Simulation summary

Task: estimate the r2SCAN meta-GGA result for a neutral Mn vacancy in Pd2MnIn (Fm-3m) (Mn-rich).
Answer: formation energy 1.5 eV

Task: estimate the DD-RSH-CAM result for Sb on Sn's site in In4Sn3O12 (P1) (site 1a at 0.4 0.69 0.86) (remark: further charges may be stable).
Answer: transition level above valence band (+1/0) 3.76 eV and transition level below conduction band (+1/0) 0.00 eV

Q: What does r2SCAN meta-GGA give for a substitutionally disordered alloy of CaxY1−xMo6S8 (x = 0.5) (R-3, #148)?
A: The mean nearest neighbour distances (Ca–S) is 2.99 Å and the mean nearest neighbour distances (Y–S) is 2.95 Å.

Task: estimate the r2SCAN with HSE06 band edges result for the V_Br defect in tetragonal NdBi2O4Br (P4/mmm, #123) (at the chemical potential limit most favorable to the defect).
Answer: formation energy with Fermi level at valence band top (charge +1) -1.65 eV and formation energy with Fermi level at valence band top (charge 0) 0.48 eV

Task: estimate the r2SCAN meta-GGA result for the (01-12) surface of CsMgH3 (R-3m) (ending in half a plane of H over Cs).
Answer: filled surface states above valence top 0.11 eV and tensile surface stress averaged over directions 0.1 N/m

Q: What does r2SCAN+U+rVV10 give for monoclinic Tl2Co3F8 (C2/m, #12)?
A: The layer ionisation energy is 5.57 eV, the layer electron affinity is 1.62 eV, the layer net moment is 9 μB per formula unit, the layer thickness between outermost nuclei is 5.16 Å, the layer strain when freed is -0.8 % and the layer spacing in the crystal is 6.21 Å.

Task: estimate the HSE06 hybrid DFT result for the (01-120) surface of HgIn4P4S (R3m) (ending in In4P4S over Hg, from the bulk band edges).
Answer: ionization potential 5.8 eV

Q: What does r2SCAN meta-GGA give for a dilute Ir solute in orthorhombic NiGe (Pnma) (remark: it replaces Ni)?
A: The heat of solution at saturation is 0.03 eV and the change of volume is 4.9 Å³ per solute atom.